compound & functional & valence offset (film less substrate) [eV] & conduction offset (film less substrate) [eV] \\
\hline
SrSnO3 (001)/BP (110) & r2SCAN+rVV10 with HSE06 band edges & -3.35 & -1.73 \\
MgS (100)/Bi2Al4O9 (001) & r2SCAN+rVV10 with HSE06 band edges & 1.04 & 1.01 \\